A free-standing 2D crystal of trigonal InGaTe₂ [P3̄m1] (1L nanosheet) was studied in MS-B86bl (remark: doubtful), where its ionisation energy equals 5.37 eV.
Within r2SCAN+SOC, Hf substituting for Ta in Ta2RhAl3 [P63/mmc] (1 in 12) is found to have an electronic DOS in a window of about ±0.4 eV centered on the Fermi energy of 0.568 states/eV per atom.
tetragonal Co₂Ni [I4₁/amd] was studied in MEAM (force field) (remark: without LO-TO splitting), where its ω_max(Γ) equals 307 cm-1.
rhombohedral InAl₃PAs₃(112̄0) surface [R3m] (thickness t = 6.1 Å) was studied in DFT-LDA, where its CBM depth below vacuum equals 5.00 eV.
A neutral vacant Mg site in cubic MgPtAs [F4̄3m] (48-atom host supercell) was studied in PBEsol+SOC, where its electronic DOS in a window of about ±0.4 eV centered on the Fermi energy equals 0.415 states/eV per atom.
Ta4NbGe3 [I4/mcm] was studied in HSE, where its electronic DOS in a window of about ±0.4 eV centered on the Fermi energy equals 0.396 states/eV per atom.
Within HSE, hexagonal BaSrAg₈Zn₂ [P6̄m2] is found to have an atomic volume of 22.3 Å³ per atom.
orthorhombic Sc₂SbS(001) surface [Pnma] (thickness t = 6.5 Å) was studied in vdW-DF-cx (remark: doubtful: it includes the strain energy of another functional's geometry), where its E_surf equals 1.64 J m⁻².
tetragonal V₃P(110) surface [I4̄] (thickness t = 13.1 Å) was studied in GGA-PBEsol, where its E_surf equals 2.44 J m⁻².
Within r²SCAN, Se-site P (site 1 of 3) in trigonal Cd₅HgSe₃Te₃ [P3m1] (1 out of 9) is found to have a lattice parameter a of 4.463 Å, a c-axis lattice parameter of 22.15 Å, a mean dopant-site bond length (CN = 4) of 2.514 Å and a change in cell volume per atom of -0.955 %.
Within PBEsol+DMFT, a neutral Ti-on-Hf antisite in trigonal Hf₂TiV₂Se₁₀ [P3̄m1] (45-atom host supercell) is found to have a largest screened d-shell local moment in the paramagnetic phase of 1.153 Bohr magnetons and a largest instantaneous d-shell moment m_inst of 2.066 Bohr magnetons.
Within GGA-PBEsol, a neutral vacant N site (site 1 of 5) in triclinic Ga₆Al₂N₅As₃ [P1] (32-atom host supercell) (remark: doubtful: it relaxed to a cell whose proportions differ from the given one's by over 8%) is found to have an electronic DOS in a window of about ±0.4 eV centered on the Fermi energy of 0.156 states/eV per atom.
Within GGA-PBEsol, orthorhombic chromium diarsenide(100) surface [Cmc2₁] (thickness t = 9.1 Å) (remark: doubtful) is found to have an E_surf of 1.59 J m⁻².
orthorhombic In₂GaAl₂As₅(010) surface [Imm2] (thickness t = 6.2 Å) was studied in r²SCAN, where its E_surf equals 0.75 J m⁻².
trigonal Cs₂Rb₂KNaAs₂ [P3m1] was studied in DFT-LDA (remark: doubtful: it includes the strain energy of another functional's geometry), where its ΔE_mix vs. P6̄m2 Rb₄KNaAs₂ and P6̄m2 Cs₄KNaAs₂ equals 5.221 meV/atom.
Within PET-MAD-S 1.6 (machine-learned potential), tetragonal Ca₃PbCu₄As₄F₄ [I4mm] (remark: doubtful: the cell and its end members may not have kept one structure) is found to have a ΔE_mix vs. P4/nmm CaCuAsF and P4/nmm PbCuAsF of -5.365 meV/atom.